BaTeS2 (Imm2) by r²SCAN and r²SCAN+rVV10 → max. EO coefficient r_ij 4.70 pm/V, largest EO figure of merit n³r 57.2 pm/V, max. EO figure of merit n³r/ε_r (ε_r parallel to the field) 6.90 pm/V
AlLa3S6 (Cmc2_1) by r²SCAN and r²SCAN+rVV10 → max. EO coefficient r_ij 1.49 pm/V, largest EO figure of merit n³r 20.0 pm/V, max. EO figure of merit n³r/ε_r (ε_r parallel to the field) 1.57 pm/V
Mg2CaSbAs (P3m1) by r²SCAN and r²SCAN+rVV10 → max. EO coefficient r_ij 1.28 pm/V, largest EO figure of merit n³r 32.6 pm/V, max. EO figure of merit n³r/ε_r (ε_r parallel to the field) 2.07 pm/V
GaIrTiMg (F-43m) by r2SCAN meta-GGA → max. EO coefficient r_ij 0.84 pm/V, largest EO figure of merit n³r 71.4 pm/V, max. EO figure of merit n³r/ε_r (ε_r parallel to the field) 2.01 pm/V, real part of the refractive index 4.402
monoclinic Ga2S3 (Cc) by r2SCAN meta-GGA → max. EO coefficient r_ij 5.06 pm/V, largest EO figure of merit n³r 67.7 pm/V, max. EO figure of merit n³r/ε_r (ε_r parallel to the field) 6.80 pm/V
Y7LuO12 (I2_12_12_1) by r2SCAN meta-GGA → max. EO coefficient r_ij 0.15 pm/V, largest EO figure of merit n³r 1.12 pm/V, max. EO figure of merit n³r/ε_r (ε_r parallel to the field) 0.09 pm/V
BaBAsO5 (P3121) by r2SCAN meta-GGA → max. EO coefficient r_ij 0.83 pm/V, largest EO figure of merit n³r 4.20 pm/V, max. EO figure of merit n³r/ε_r (ε_r parallel to the field) 0.48 pm/V
YAsO3 (R3m) by r2SCAN meta-GGA → max. EO coefficient r_ij 3.68 pm/V, largest EO figure of merit n³r 22.2 pm/V, max. EO figure of merit n³r/ε_r (ε_r parallel to the field) 3.03 pm/V
SrB4O7 (Pmn2_1) by r2SCAN meta-GGA → max. EO coefficient r_ij 0.83 pm/V, largest EO figure of merit n³r 4.35 pm/V, max. EO figure of merit n³r/ε_r (ε_r parallel to the field) 0.46 pm/V
TiCaSi2O7 (C2) by r2SCAN meta-GGA → max. EO coefficient r_ij 8.24 pm/V, largest EO figure of merit n³r 56.0 pm/V, max. EO figure of merit n³r/ε_r (ε_r parallel to the field) 3.15 pm/V
Pb2TiO7Se2ClF (P2_1) by r2SCAN meta-GGA → max. EO coefficient r_ij 15.9 pm/V, largest EO figure of merit n³r 161 pm/V, max. EO figure of merit n³r/ε_r (ε_r parallel to the field) 3.85 pm/V
MgSiP2 (Pna2_1) by r2SCAN meta-GGA → max. EO coefficient r_ij 1.50 pm/V, largest EO figure of merit n³r 32.6 pm/V, max. EO figure of merit n³r/ε_r (ε_r parallel to the field) 3.16 pm/V
Ti3MgLa2Ca2O12 (P1) by r2SCAN meta-GGA → max. EO coefficient r_ij 53.8 pm/V, largest EO figure of merit n³r 616 pm/V, max. EO figure of merit n³r/ε_r (ε_r parallel to the field) 5.75 pm/V
As2Se5 (Fdd2) by r²SCAN and r²SCAN+rVV10 → max. EO coefficient r_ij 5.46 pm/V, largest EO figure of merit n³r 91.1 pm/V, max. EO figure of merit n³r/ε_r (ε_r parallel to the field) 11.6 pm/V
SnRhTi (Cm) by r2SCAN meta-GGA → max. EO coefficient r_ij 2.60 pm/V, largest EO figure of merit n³r 316 pm/V, max. EO figure of merit n³r/ε_r (ε_r parallel to the field) 8.41 pm/V
BaCO3 (R3m) by r2SCAN meta-GGA → max. EO coefficient r_ij 2.97 pm/V, largest EO figure of merit n³r 15.2 pm/V, max. EO figure of merit n³r/ε_r (ε_r parallel to the field) 1.83 pm/V
ZrTe5 (Cm) by r²SCAN and r²SCAN+rVV10 → max. EO coefficient r_ij 18.2 pm/V, largest EO figure of merit n³r 1459 pm/V, max. EO figure of merit n³r/ε_r (ε_r parallel to the field) 43.6 pm/V
BiMgBa2Sb (Cmc2_1) by r²SCAN and r²SCAN+rVV10 → max. EO coefficient r_ij 2.21 pm/V, largest EO figure of merit n³r 60.4 pm/V, max. EO figure of merit n³r/ε_r (ε_r parallel to the field) 3.96 pm/V
Nd4Na5Si4O16F (I-4) by r2SCAN meta-GGA → max. EO coefficient r_ij 0.35 pm/V, largest EO figure of merit n³r 1.83 pm/V, max. EO figure of merit n³r/ε_r (ε_r parallel to the field) 0.13 pm/V
BeH4P2O4 (P4_12_12) by r²SCAN and r²SCAN+rVV10 → max. EO coefficient r_ij 0.04 pm/V, largest EO figure of merit n³r 0.14 pm/V, max. EO figure of merit n³r/ε_r (ε_r parallel to the field) 0.04 pm/V
InZnPS (R3m) by r2SCAN meta-GGA → max. EO coefficient r_ij 3.15 pm/V, largest EO figure of merit n³r 59.6 pm/V, max. EO figure of merit n³r/ε_r (ε_r parallel to the field) 5.79 pm/V
Sr2VO7P (Cm) by r2SCAN meta-GGA → max. EO coefficient r_ij 6.72 pm/V, largest EO figure of merit n³r 35.3 pm/V, max. EO figure of merit n³r/ε_r (ε_r parallel to the field) 4.27 pm/V
ZrHfON2 (I4mm) by r2SCAN meta-GGA → max. EO coefficient r_ij 1.30 pm/V, largest EO figure of merit n³r 13.6 pm/V, max. EO figure of merit n³r/ε_r (ε_r parallel to the field) 0.92 pm/V
TiSiO4 (F-43m) by r2SCAN meta-GGA → max. EO coefficient r_ij 5.35 pm/V, largest EO figure of merit n³r 20.6 pm/V, max. EO figure of merit n³r/ε_r (ε_r parallel to the field) 4.40 pm/V, real part of the refractive index 1.569
Ga3AsSe3 (Cm) by r²SCAN and r²SCAN+rVV10 → max. EO coefficient r_ij 4.26 pm/V, largest EO figure of merit n³r 96.6 pm/V, max. EO figure of merit n³r/ε_r (ε_r parallel to the field) 8.43 pm/V
NaSm3SiS7 (P63) by r2SCAN meta-GGA → max. EO coefficient r_ij 1.48 pm/V, largest EO figure of merit n³r 23.8 pm/V, max. EO figure of merit n³r/ε_r (ε_r parallel to the field) 1.33 pm/V
AgZnAsO4 (I-4) by r2SCAN meta-GGA → max. EO coefficient r_ij 1.83 pm/V, largest EO figure of merit n³r 12.1 pm/V, max. EO figure of merit n³r/ε_r (ε_r parallel to the field) 1.36 pm/V
Bi4V2O11 (Cm) by r2SCAN meta-GGA → max. EO coefficient r_ij 11.2 pm/V, largest EO figure of merit n³r 143 pm/V, max. EO figure of merit n³r/ε_r (ε_r parallel to the field) 4.52 pm/V
BiSr4PO (I4mm) by r²SCAN and r²SCAN+rVV10 → max. EO coefficient r_ij 2.02 pm/V, largest EO figure of merit n³r 40.2 pm/V, max. EO figure of merit n³r/ε_r (ε_r parallel to the field) 2.94 pm/V
InAlN2 (Pna21) by r2SCAN meta-GGA → max. EO coefficient r_ij 1.52 pm/V, largest EO figure of merit n³r 20.4 pm/V, max. EO figure of merit n³r/ε_r (ε_r parallel to the field) 1.82 pm/V
Cd4MgSe5 (R3m) by r²SCAN and r²SCAN+rVV10 → max. EO coefficient r_ij 4.03 pm/V, largest EO figure of merit n³r 58.8 pm/V, max. EO figure of merit n³r/ε_r (ε_r parallel to the field) 6.47 pm/V
LaKSiS4 (P2_1) by r²SCAN and r²SCAN+rVV10 → max. EO coefficient r_ij 2.43 pm/V, largest EO figure of merit n³r 24.7 pm/V, max. EO figure of merit n³r/ε_r (ε_r parallel to the field) 1.51 pm/V